Task: estimate the HSE06-D3(BJ)//r2SCAN+rVV10 result for the reaction SiH2Cl2(g) → SiH2Cl* + Cl* (dissociative adsorption) at the two atoms of the upper terrace's last dimer (bare Si and bare Si) on 2×1-reconstructed Si(001) with rebonded SB steps, otherwise H-terminated (4.73 nm² slab cell) (remark: r2SCAN+rVV10 missed its lab check on barriers).
Answer: activation barrier relative to the adsorbed state 0.08 eV, transition-state energy relative to the separated reactants -0.36 eV, ΔE‡_rev 2.09 eV and effective energy barrier (largest climb from any state to any later state on the path) 0.08 eV

Task: estimate the LDA result for (Al, F)-codoped Pbcn HfO₂ with 6.25% of the cations replaced by Al and 3.12% of the anions by F (fully relaxed, single Hf₃₀Al₂O₆₂F₂ SQS) (remark: not checked against measurements).
Answer: energy above the polar orthorhombic phase (Pca2_1) 90.0 meV per formula unit

Q: What does RPBE give for N at the Σ11 (113)[1-10] symmetric tilt grain boundary in fcc Cu (1.18 solute atoms per nm²) (remark: the same calculation in r2SCAN missed its lab check)?
A: The segregation energy at the most favorable segregation site, referenced to the lowest-energy bulk Cu site (negative means segregation is favorable) is -0.44 eV.

Q: What does r2SCAN with semicore states give for an In atom (bonded to 6 O at 2.11 to 2.59 Å) in a-In–Ga–Zn–O with cation ratio In:Ga:Zn = 1:1:4 (pristine, quenched model 2) (remark: such values missed their lab check, which had only other elements; a learned potential made the glass)?
A: The C_Q (e²qQ/h) of ¹¹⁵In is 259 MHz.

Task: estimate the PBEsol result for monoclinic Hf₀.₅Zr₀.₅O₂ (P21/c) (εxx = εyy = +3% referred to the polar phase's (111) plane, this phase's own lowest-energy orientation, one SQS realization, Hf₁₆Zr₁₆O₆₄) (remark: not checked against measurements).
Answer: theoretical E_gap 3.94 eV

Q: What does optB88-vdW//rev-vdW-DF2 give for an adlayer of CHC on Al-terminated θ-CuAl2(001) (1.46 nm² cell) (remark: not checked against measurements; the surface itself rearranges; lies above a mixture of thinner and denser layers in rev-vdW-DF2)?
A: The integral formation energy per adsorbate at 4.1 nm⁻², CH₄(g)/H₂(g) references is 3.20 eV.

Task: estimate the LAK with a full core hole on r2SCAN geometries result for an O atom (neighbours In at 2.07 Å (which has 4 O), In at 2.13 Å (4 O), In at 2.26 Å (5 O), In at 2.29 Å (5 O); 3.95 Å from the defect) at an O vacancy (charge +2; the missing O was bonded to 4 In; nearest metals In at 2.2 Å, In at 2.3 Å, In at 2.3 Å, In at 2.7 Å and In at 3.6 Å) in In₂O₃ (amorphous) (smeared by 1 eV, energy axis anchored to the peak position measured for ZnO) (remark: not checked against measurements; a learned potential made the glass; includes a lasting rearrangement of the glass).
Answer: X-ray absorption cross-section σ at O K-edge peak 1 of 2 1.21 Mb and O K-edge absorption cross section at the 2nd of 2 peaks 0.81 Mb

Task: estimate the harmonic transition-state theory on rev-vdW-DF2 result for N(CH₃)₂ ligand transfer from adsorbed Ti(N(CH₃)₂)Cl₂ to the Al-terminated γ-TiAl(110) surface to leave adsorbed TiCl₂ (remark: this method missed its lab check on barriers).
Answer: log10 of the rate constant of the forward reaction in s⁻¹ at 200 °C 3.1, log10 of the rate constant of the forward reaction in s⁻¹ at 300 °C 4.8, log10 of the rate constant of the forward reaction in s⁻¹ at 400 °C 6.0 and base-10 logarithm of the per-site reverse rate constant in s⁻¹ at 300 °C and unit coverages 7.5

Q: What does PBEsol give for HfO₂:Bi (Pca2₁, 12.5% cation-site substitution, 3.12% of O sites vacant for charge balance) (no applied stress, one quasirandom Hf₂₈Bi₄O₆₂ supercell, single-domain homogeneous reversal by way of the T phase (P4_2/nmc)) (remark: not checked against measurements)?
A: The energy barrier for polarization reversal is 62.9 meV per formula unit, the ΔE(reversed − initial), same dopant site occupancy is 30.1 meV per formula unit and the spontaneous polarisation along c, taken as half the switched charge is 41.1 μC/cm2.

Task: estimate the B2GP-PLYP-D3(BJ)//ωB97X-D3(BJ) result for the gas-phase dissociative ionization e⁻ + Ir(Me-amd)(C2H4) → Ir(Me-amd) + C2H4⁺ + 2 e⁻ (Me-amd: N,N'-dimethylacetamidinato) (remark: not checked against measurements).
Answer: Eth (thermochemical, 0 K) 12.96 eV

Q: What does RPBE//r2SCAN+rVV10 give for the etch step *Hf + *OH + HCl(g) → *Hf-Cl + H2O(g) (HCl turning OH into H2O) on aminated monoclinic HfO₂(001) with bridging NH₂ at 3.8 per nm² and bridging OH at 3.8 per nm² (lateral cell area of 1.06 nm²) (remark: not checked against measurements; the surface is metastable, as it has a lower form)?
A: The activation barrier relative to the adsorbed state is 0.29 eV and the transition-state energy relative to the separated reactants is 0.40 eV.

Q: What does RPBE + transition-state theory with r2SCAN vibrations give for the Ni adatom on Si-terminated MnP-type NiSi(101) (top atoms shifted to the lowest form found in the cut's own cell) (remark: the same calculation in r2SCAN missed its lab check on pure metals' adatoms; may depend on the cell's size; this form of the face wouldn't be stable in equilibrium)?
A: The log10 of the [010]-direction defect diffusion coefficient in cm²/s at 300 °C is -7.8.

Task: estimate the B3LYP-D4/C-PCM result for the intermediate (INT) along the aqueous-phase pathway for Si–N bond breaking by the OH⁻ anion in the Si(OH)₃-N(CH₃)₂ cluster model of SiCN (3 further explicit waters, etchant at 1 mol/L, associative path; at this point: adduct).
Answer: Si(central)–N(leaving) bond length 2.149 Å

Task: estimate the r2SCAN result for F on O's site in amorphous In-Zn oxide (In:Zn = 1:3) (at an O site originally bonded to Zn at 1.95 Å, Zn at 1.99 Å, Zn at 2.04 Å, In at 2.08 Å, Fermi level at the conduction band minimum, against ½F2 and ½O2) (remark: a learned potential made the glass; not checked against measurements; one site in one model; may include the glass's own relaxation; the ion has left its site, so it's more like an interstitial near a neutral vacancy; in a larger cell the conduction band may take its electrons).
Answer: formation energy in charge state -1 0.52 eV

Task: estimate the ωB97M-V/SMD//B3LYP-D4 with no outer waters result for [WO₂(C₂H₄NO₂)(C₂H₅NO₂)(OH)]⁰(aq) (distorted octahedral, singlet, ligand bound by 1 amine N and 2 carboxyl O, protonated at amine N; ligand, in any protonation state: glycinate).
Answer: minimum WBI of the W–O bonds to the ligand's carboxyl donor atoms 0.29, WBI_max for W–O(carboxyl) 0.51, W–N(amino) WBI 0.28, smallest W–O(oxo) WBI 1.62, highest Wiberg bond index between tungsten and an oxo oxygen 1.67 and W–OH Wiberg bond index 0.81

Q: What does LAK on r2SCAN geometries give for an O atom (bonded to 1 In and 2 Ga; 2.90 Å from the defect) at an O vacancy holding one H (charge +1; as H on metal; the missing O was bonded to 2 In and 1 Ga; nearest metals Ga at 1.8 Å, In at 2.3 Å, In at 2.4 Å, Ga at 3.3 Å and In at 3.4 Å) in low-density amorphous structure of InGaZnO₄ at 5.24 grams per cubic centimetre (remark: such values missed their lab check; a learned potential made the glass)?
A: The ¹⁷O C_Q is 4.04 MHz.

Task: estimate the rev-vdW-DF2//r2SCAN+rVV10 result for the reaction HfCl4 → HfCl3* + Cl* at a full inhibitor layer of ethanol (bound by EtOH → C2H5O* + ½ H2; 5.4 per nm²), less one molecule per cell, on Co(0001) (clean surface) (lateral cell area: 1.47 nm²) (remark: not checked against measurements; the inhibitors move aside, over an unknown barrier; the reference layer relaxed to a lower form; the top may be a constrained point on the way into the layer).
Answer: transition-state energy relative to the separated reactants 0.19 eV and shift of the transition-state energy by the inhibitor, inhibited less uninhibited surface, each at its best site 1.93 eV

Q: What does r2SCAN ΔSCF on r2SCAN+rVV10 geometries give for a C atom (in C10H9Co2O4; bonded to C and 2 Co, and to 2 Ru of the surface) of reacted dicobalt hexacarbonyl tert-butylacetylene (split into C10H9Co2O4 (on Al and Ru), 2 × CO (on Ru) and H (on Ru)) on bare RuAl(110) surface (adsorption density 1.00 nm⁻²) (remark: its lab check passed, but had no case like this; other products may be lower)?
A: The C 1s core-level binding energy relative to EF (calibrated against one experimental peak) is 284.06 eV.

Task: estimate the transition-state theory on rev-vdW-DF2//r2SCAN+rVV10 result for the reaction N-H* + HfCp2Cl2 → N-Hf(C5H5)2Cl* + HCl (HfCp2Cl2 = dichlorobis(cyclopentadienyl)hafnium) at a full inhibitor layer of acetic acid (bound by AcOH + NH2* → C2H3O2* + NH3; 4.3 per nm²) on amorphous Si₃N₄ with 4.3 NH₂ and 4.3 NH per 100 Å² of surface (surface cell area 1.16 nm², p = 10 Pa) (remark: not checked against measurements; a higher saddle may lie on the way; a spectator ligand has slipped on or left its metal; its edge-sharing tetrahedra may be unusually reactive; one patch of a glass that a learned potential made; the slab has a lower form; with estimated vibrations).
Answer: log10 of the net turnover frequency in s⁻¹ at 150 °C, neglecting competing reactions -37.4, log10 of the net turnover frequency in s⁻¹ at 250 °C, neglecting competing reactions -30.7 and log10 of the net turnover frequency in s⁻¹ at 350 °C, neglecting competing reactions -26.2

Q: What does r2SCAN+rVV10 with PBEsol's Born charges and ε∞ give for TiO₂:Mg,Ta (rutile, 1 Mg_Ti + 2 Ta_Ti in 8 f.u.) (most stable arrangement identified, unstressed, Imm2 (No. 44), ideal rutile frame with a ≤ b, mechanically clamped monodomain at 0 K) (remark: this method missed its lab check; functionals disagree on how polar it is; the cell is polar, so this may be a frozen ferroelectric's response; undoped rutile TiO2 comes out much too soft)?
A: The differential permittivity along c averaged over fields from −1 to +1 MV/cm is 136, the induced polarization along c at 1 MV/cm is 11.92 μC/cm2 and the energy-storage density W at E = 1 MV/cm (E ∥ c) is 5.67 J/cm³.

Task: estimate the PBEsol on rescaled r2SCAN geometries result for a freestanding 2.36 nm (001) film of niobium arsenide (space group I4₁md) (16 atomic layers thick, inequivalent surfaces, Nb termination on top) (remark: this method missed its lab check on elements' work functions).
Answer: (Φ_top + Φ_bottom)/2 4.48 eV

Q: What does DD-RSH-CAM + a hydrogenic model with r2SCAN's band mass give for interstitial H in zinc-blende InAs (space group F-43m) (remark: spin-orbit coupling matters here, and is left out; this method missed its lab check)?
A: The (0/+) donor level above the valence band is 0.53 eV and the (0/+) donor level below the conduction band is 0.00 eV.

Q: What does ωB97M(2)//PBE0-D3(BJ) give for the gas-phase reaction ReCp(C2H4)(CO)2 → ReCp(CO)2 + C2H4 (remark: not checked against measurements)?
A: The bond dissociation energy at 298 K (as an enthalpy) is 230.8 kJ/mol.

Q: What does LAK on r2SCAN geometries give for an H atom (neighbours Ga at 1.58 Å (which has 3 O); nearest O at 2.54 and 2.59 Å) at an O vacancy holding two H (charge +1; as one H on metal and a hydroxyl; the missing O was bonded to 3 Ga; nearest metals Ga at 2.0 Å, Ga at 2.2 Å, Ga at 2.6 Å, Ga at 2.7 Å and Ga at 2.9 Å) in Ga₂O₃ (amorphous) (remark: a learned potential made the glass; this form is never the stable one in HSE06)?
A: The local s spin magnetization inside the PAW sphere is 0.005 electrons.

Q: What does r2SCAN on HSE06 geometries give for a complex of N replacing O and Ga replacing Si in quartz (silicon dioxide) (space group P3₂21) (charge +1, spin 1/2, about C1 symmetry, nucleus: Si with 3 O at 1.59 to 1.63 Å and 1 N at 1.82 Å, 1.82 Å from the atom with the most spin)?
A: The net spin within the atom's Voronoi cell is 0.005 electrons.

Q: What does r2SCAN give for Cl at the Σ5 (001) twist boundary in body-centred cubic Mo (lowest-energy site, one solute atom per 0.99 nm²)?
A: The nearest Mo neighbour distance from the Cl solute is 2.35 Å, the net Bader charge of the Cl solute is -0.99 e and the Voronoi atomic volume of segregated Cl is 13.1 Å3.

Q: What does harmonic transition-state theory on RPBE//rev-vdW-DF2 give for the reaction Al(CH3)3* → Al(CH3)2* + CH3* on Al/Ni-terminated NiAl(110) precovered with 7.5 Cl per nm² (simulation cell of 0.94 nm² in the surface plane) (remark: the reactant is unbound in this method, so this means little)?
A: The log10 of the rate constant of the forward reaction in s⁻¹ at 200 °C is -3.9, the log10 of the rate constant of the forward reaction in s⁻¹ at 300 °C is -1.5 and the log10 of the rate constant of the forward reaction in s⁻¹ at 400 °C is 0.3.

Task: estimate the RPBE//rev-vdW-DF2 result for cyclo[C(CH₂)CHCHCHCH] on Ni-terminated δ-Ni₂Si(100) (axes b < a < c) (remark: the same calculation in rev-vdW-DF2 missed its lab check).
Answer: chemisorption or physisorption energy (negative if bound) -1.33 eV and E_form using CH₄ gas and H₂ gas as references 7.11 eV

Task: estimate the r2SCAN+rVV10 result for one Y atom on free-standing monolayer 1H-MoSe2 with two Se vacancies, one in each face and as close as they can be (remark: this method missed its lab check).
Answer: E_sheet + E_free atom − E_sheet+atom at the most stable site 5.15 eV, transition-state energy for penetration relative to the free atom -2.57 eV, E_f at the lowest-energy site (μ_Y = bulk Y) -0.81 eV, saddle-point energy for Y permeation through the sheet, relative to bulk Y 1.76 eV, relative energy of the deepest site (zero: adatom on pristine sheet) -2.99 eV and energy relative to an adatom on the pristine sheet at the transition state for passing through -0.41 eV

Q: What does scalar-relativistic r2SCAN give for a neutral F atom interacting with a neutral Cl atom in vacuum (lowest-energy electronic state found)?
A: The ΔE from the lowest to the next-lowest electronic configuration found at R = 0.1 Å is 0.11 eV, the ΔE from the lowest to the next-lowest electronic configuration found at R = 0.15 Å is 0.16 eV, the ΔE from the lowest to the next-lowest electronic configuration found at R = 0.2 Å is 0.11 eV, the ΔE from the lowest to the next-lowest electronic configuration found at R = 0.25 Å is 0.33 eV, the ΔE from the lowest to the next-lowest electronic configuration found at R = 0.3 Å is 0.19 eV and the ΔE from the lowest to the next-lowest electronic configuration found at R = 0.35 Å is 0.18 eV.

Q: What does r2SCAN ΔSCF on r2SCAN+rVV10 geometries give for a surface O atom (bonded to 3 La, and to Si of the adsorbate; 0.5 Å above the adsorbate-free surface's top heavy atom) beside the adsorbed product of the step SiMe3(NMe2) → SiMe3* + NMe2* on bare hexagonal La₂O₃(0001) surface (adsorption density 0.83 nm⁻²) (remark: its lab check passed, but had no case like this; the product may have lower forms; a little less sure, as it converged slowly)?
A: The binding energy Eb of the oxygen 1s level with respect to the vacuum level of the surface without adsorbates (calibrated to one measured line) is 535.17 eV.

Task: estimate the PBEsol at r2SCAN's lattice result for a complex of interstitial H and Si replacing Zr in m-zirconium dioxide (charge +1, C1 symmetry, local vibrational mode: the 3rd highest of 6, mainly a stretch of O-Si) (remark: its lab check passed, but had no case like this).
Answer: harmonic vibrational wavenumber 914 cm⁻¹